Simulation summary

gas-phase ligand exchange between Al(C$_{2}$H$_{5}$)$_{3}$ and SiCl(CH$_{3}$)$_{3}$ to form Al(C$_{2}$H$_{5}$)$_{2}$Cl and Si(CH$_{2}$CH$_{3}$)(CH$_{3}$)$_{3}$
functional: transition-state theory with Eckart tunneling on ωB97M-V//ωB97X-D3(BJ)
remark: not checked against measurements
log10 of the reaction probability per collision (100 °C, high-pressure limit): -18.3
log10 of the reaction probability per collision (200 °C, high-pressure limit): -15.9
log10 of the reaction probability per collision (300 °C, high-pressure limit): -14.3
log10 of the reaction probability per collision (400 °C, high-pressure limit): -13.1